optB88-vdW//r2SCAN+rVV10 predicts that bis(ethylcyclopentadienyl)ruthenium adsorbed on a full inhibitor layer of aniline (bound by aniline + OH* → C6H6N* + H2O; 4.6 per nm²), less one molecule per cell, on OH-terminated monoclinic HfO₂(1̄11) (2.3 terminal and 2.3 bridging OH nm⁻²) (in-plane cell area 1.31 nm²) (remark: not checked against measurements) has a non-dissociative adsorption energy (negative if bound) of -1.03 eV. transition-state theory on HSE06-D3(BJ)//r2SCAN+rVV10 gives the reaction AlH3(NMe3) → AlH3* + NMe3 (AlH3(NMe3) = trihydrido(trimethylamine)aluminium) at a full inhibitor layer of (dimethylamino)trimethylsilane (bound by SiMe3(NMe2) + H* → SiC3H9* + C2H7N; 0.7 per nm²) on methyl-terminated amorphous SiO₂ with residual OH (2.8 Si-CH₃ and 1.4 OH per nm²), a model of SiOCH (1.45 nm² surface unit cell, gas-phase pressure of 10 Pa) (remark: not checked against measurements; no saddle was found; one patch of a glass that a learned potential made; the products lie above the transition state; the slab may have a lower form; with estimated vibrations) a common logarithm of the net per-site reaction rate in s⁻¹ at 150 °C, competition from other reactions ignored of -4.0, a common logarithm of the net per-site reaction rate in s⁻¹ at 250 °C, competition from other reactions ignored of -2.9 and a common logarithm of the net per-site reaction rate in s⁻¹ at 350 °C, competition from other reactions ignored of -2.2. transition-state theory on rev-vdW-DF2//r2SCAN+rVV10 gives the reaction [C2H3O2]* + HfI4 → I* + [C2H3O2]HfI3* at a full inhibitor layer of acetic acid (bound by AcOH → C2H3O2* + ½ H2; 6.7 per nm²) on Cu (111), bare (1.48 nm² surface unit cell, gas-phase pressure of 10 Pa) (remark: not checked against measurements; a product has no bond to the surface, and might desorb; from a constrained structure, not a true saddle; the top may be a constrained point on the way into the layer; with estimated vibrations) a common logarithm of the net per-site reaction rate in s⁻¹ at 150 °C, competition from other reactions ignored of -2.0, a common logarithm of the net per-site reaction rate in s⁻¹ at 250 °C, competition from other reactions ignored of -1.9 and a common logarithm of the net per-site reaction rate in s⁻¹ at 350 °C, competition from other reactions ignored of -2.0. r2SCAN+rVV10 gives an inhibitor layer of phenylphosphonic acid (bound by PhPO3H2 → PC6H6O3* + ½ H2) on clean (100) surface of TiN (grafting density 0.6 molecules/nm², 1.78 nm² simulation cell) (remark: its electronic state is in doubt) a mean O-Ti bond length to the surface of 2.10 Å, a mean Bader charge summed over the atoms of a molecule's largest adsorbed fragment of -0.82 e and a change in surface dipole moment per simulation cell from the uninhibited surface (positive when its positive end faces outward) of -0.03 e Å. RPBE//r2SCAN+rVV10 predicts that the reaction C7H15F3NSi* → CH2* + C6H13F3NSi* at a full inhibitor layer of (dimethylamino)dimethyl(3,3,3-trifluoropropyl)silane (bound by SiMe2(C2H4CF3)(NMe2) → SiC7H15NF3* + ½ H2; 1.9 per nm²) on Ru (0001), bare (in-plane cell area 1.57 nm²) (remark: r2SCAN+rVV10 missed its lab check on layers' densities and losses; the products may lie far above their lowest places) has a ΔEr (products adsorbed on the surface) of 0.15 eV. transition-state theory on r2SCAN+rVV10 predicts that the reaction [C5H14NSi]* + Y(MeCp)3 → MeCp* + [C5H14NSi]Y(MeCp)2* (Y(MeCp)3 = tris(methylcyclopentadienyl)yttrium) at a full inhibitor layer of (dimethylamino)trimethylsilane (bound by SiMe3(NMe2) → SiC5H14N* + ½ H2; 2.0 per nm²) on W (110), bare (1.48 nm² surface unit cell, gas-phase pressure of 10 Pa) (remark: not checked against measurements; from a constrained structure, not a true saddle; with estimated vibrations) has a base-10 logarithm of the Arrhenius A factor for reaction from the adsorbed precursor state in s⁻¹ at 250 °C of 13.1 and a log10 of the rate constant from the adsorbed state in s⁻¹ at 250 °C of -5.3. rev-vdW-DF2//r2SCAN+rVV10 gives the reaction Ru(acac)2(CO)2 → Ru(acac)2(CO)* + CO (Ru(acac)2(CO)2 = bis(acetylacetonato)dicarbonylruthenium) on amorphous Si3N4 with 4.3 NH2 and 4.3 NH per nm² (2.33 nm² cell) (remark: not checked against measurements; its edge-sharing tetrahedra may be unusually reactive; one patch of a glass that a learned potential made; the slab has a lower form) an energy change of reaction from isolated reactants to adsorbed products of 0.01 eV, a ΔE_rxn (separated reactants → separated products) of 0.23 eV and a gaseous product desorption energy of 0.22 eV. transition-state theory on optB88-vdW//r2SCAN+rVV10 gives the reaction O-H* + Mo(MeCp)(CO)2(NO) → O-Mo(CO)2(NO)* + MeCpH (Mo(MeCp)(CO)2(NO) = dicarbonyl(methylcyclopentadienyl)(nitrosyl)molybdenum) on amorphous Ta2O5 with 4.7 OH per nm² (1.27 nm² cell, gas at 10 Pa) (remark: r2SCAN+rVV10 missed its lab check on sticking probabilities; an upper limit; one patch of a glass that a learned potential made; the slab has a lower form) a common logarithm of the net per-site reaction rate in s⁻¹ at 150 °C, competition from other reactions ignored of 1.1, a common logarithm of the net per-site reaction rate in s⁻¹ at 250 °C, competition from other reactions ignored of 1.4, a common logarithm of the net per-site reaction rate in s⁻¹ at 350 °C, competition from other reactions ignored of 0.9 and a common logarithm of the net per-site reaction rate in s⁻¹ at 450 °C, competition from other reactions ignored of 0.6.